Calculated properties

Formula, Symmetry, Case, Functional, Remark, Surface energy [J/m2]
ScLa2Ge2(100), P4/mbm, 7.5 Å film, DFT-r2SCAN, -, 1.3
CaMg4La5, P4/mmm, "(110) surface, 11.1 Å film", DFT-HSE06, doubtful: it includes the strain energy of another functional's geometry, 0.8
Au3Pt(100), I4/mmm, 10.3 Å film, DFT-PBEsol, -, 1.5
TiHfTe4(110), Imma, 5.5 Å film, PET-OMAD-S (machine-learned potential), -, 0.4
Al4NiSc(110), P2_1/m, 3.8 Å film, r2SCAN+rVV10, -, 1.8
PbSr3Te4(110), P4/mmm, 6.6 Å film, DFT (LDA), doubtful: it includes the strain energy of another functional's geometry, 0.4
Co3MnB2(110), Fmm2, 3.6 Å film, HSE03, doubtful: it includes the strain energy of another functional's geometry, 2.0
SnIn3(111), Pm-3m, 5.4 Å film, DFT-r2SCAN, -, 0.3
AlGaSe3(11-20), R3c, 12.9 Å film, DFT (LDA), doubtful: it includes the strain energy of another functional's geometry, 0.5
SrCuRhSb2, P4/nmm, "(100) surface, 9.1 Å film", WC, -, 0.9
Sc3Ru2PdIn3, P-62m, "(10-10) surface, 13.2 Å film", optB88-vdW, doubtful: it includes the strain energy of another functional's geometry, 1.4
NiCoCaGe2(100), I-4m2, 7.9 Å film, DFT-PBEsol, -, 1.5
IrRu3(100), Pmmn, 4.3 Å film, MS-B86bl, -, 2.8
Al2CuNi3(100), Cmmm, 3.5 Å film, DFT-HSE06, doubtful: it includes the strain energy of another functional's geometry, 2.1
CoTi2(001), I4/mmm, 9.5 Å film, DFT-HSE06, doubtful: it includes the strain energy of another functional's geometry, 2.3
Cu6Au5Ni(010), Cmmm, 17.5 Å film, DFT-r2SCAN, -, 1.3
CrLiCs2Br6(10-10), P-3m1, 19.3 Å film, CHGNet 0.3.0 (machine-learned potential), -, 0.0
In3AsS3(010), Cm, 4.0 Å film, rMS-RPBEl, doubtful: it includes the strain energy of another functional's geometry, 0.2
Au3Sb2(010), Pbam, 16.8 Å film, DFT-HSE06, doubtful: it includes the strain energy of another functional's geometry, 0.4
HgZn3Se4, P3m1, "(11-20) surface, 10.1 Å film", DFT (LDA), doubtful: it includes the strain energy of another functional's geometry, 0.4
HfZr2NbN4, R3m, "(11-20) surface, 7.9 Å film", MACE-MPA-0 (machine-learned potential), -, 2.2
W3B(010), Cmcm, 13.8 Å film, PET-MAD-S 1.6 (machine-learned potential), -, 3.3
BiCaO2I(100), I4mm, 4.0 Å film, HISS+SOC, doubtful: it includes the strain energy of another functional's geometry, 0.4
InSrP(100), Pnma, 3.7 Å film, SCAN+rVV10, doubtful: it includes the strain energy of another functional's geometry, 0.7
Ti3MoIr, Cmcm, "(001) surface, 4.4 Å film", MS0, doubtful: it includes the strain energy of another functional's geometry, 2.4
Sn2Ge3Te5(010), Cm, 6.4 Å film, DFT-PBEsol, -, 0.4
Ga6Au3Sr2(10-10), P-62m, 20.3 Å film, DFT-PBEsol, -, 0.9
BiSc3Te2(001), Immm, 12.4 Å film, r2SCAN+SOC, doubtful: it includes the strain energy of another functional's geometry, 0.7
ScZr2Ni2, P4/mbm, "(100) surface, 10.9 Å film", DFT-HSE06, doubtful: it includes the strain energy of another functional's geometry, 1.6
Na2CrF4, P21/c, "(010) surface, 4.7 Å film", DFT-PBEsol, -, 0.3
PtMo(101), P4/mmm, 11.3 Å film, BEEF-vdW, -, 2.2
Sn3Pt2RhLa3(10-10), P-62m, 19.7 Å film, DFT-r2SCAN, -, 1.1